Formula & Symmetry & Case & Theory & Result \\
\hline
Ni6CdSnN2 & Fm-3m & - & r2SCAN meta-GGA & E$_{f}$ -0.1 eV/atom \\
ordered Rb$_{0.5}$Li$_{0.5}$Sn & P$\bar{1}$ & - & r²SCAN+rVV10 & B$_{0}$ 16 GPa \\
TiSn2O4 & P42/mbc & - & r2SCAN meta-GGA & crystal density 5.37 g cm⁻³; energy relative to competing phases 18 meV/atom; E$_{coh}$ per atom 5.40 eV/atom \\
Bi$_{7}$Cu$_{8}$O$_{8}$Se$_{8}$Tc & P4mm & - & r2SCAN meta-GGA & crystal density 8.53 g cm⁻³; energy relative to competing phases 62 meV/atom; E$_{coh}$ per atom 3.68 eV/atom \\
AlAsNiO$_{5}$ & P$\bar{1}$ & neutral nickel vacancy defect (Vac$_\text{Ni}$), Ni-rich limit & r²SCAN+U & energy of formation 5.0 eV \\
RuO2 & Pnma & - & r²SCAN+rVV10 & total magnetic moment per atom 0.0 μB per atom \\
AsCa$_{5}$Mo$_{4}$O$_{20}$ & I4$_{1}$/a & - & r²SCAN+U & E$_{f}$ -2.5 eV/atom \\
Au$_{2}$S$_{3}$Si & Cmce & - & r²SCAN+rVV10 & crystal density 5.79 g cm⁻³; energy relative to competing phases 85 meV/atom; E$_{coh}$ per atom 3.93 eV/atom \\